Rb2NaMnF6 (I4/mmm)
functional: r2SCAN+U and HSE06
highest polar longitudinal optical phonon frequency: 614 cm⁻¹